Computed values

| Crystal | Space group | Theory | Remark | Magnetic moment per atom [Bohr magnetons per atom] |
|---|---|---|---|---|
| CeB<sub>3</sub>C<sub>3</sub> | Pm-3n | GGA-PBE | - | 0.1 |
| RaCdSiTe<sub>4</sub> | I222 | HSE06+D3 | - | 0.0 |
| Na3SbS3 | R3c | GGA-PBE | - | 0.0 |
| Na5LaSe4 | I-42d | r2SCAN+rVV10 | - | 0.0 |
| U2OsC3 | Immm | r²SCAN | - | 0.0 |
| LiOH·H<sub>2</sub>O | Pmc2<sub>1</sub> | r2SCAN+rVV10 | - | 0.0 |
| YPt<sub>2</sub>As | Pnma | r²SCAN | - | 0.0 |
| LaAcMo<sub>2</sub>N<sub>6</sub> | Pc | r2SCAN+D4 | - | 0.0 |
| ScCuSn | P6<sub>3</sub>mc | GGA-PBE | - | 0.0 |
| Ba<sub>4</sub>SnTeS<sub>4</sub> | P2<sub>1</sub>/m | r²SCAN | - | 0.0 |
| MnTcOBr<sub>4</sub> | P2/m | r2SCAN+U+rVV10 | the magnetic order is undecided | 0.6 |
| Cu<sub>3</sub>BSe<sub>4</sub> | I-42m | HSEsol | - | 0.1 |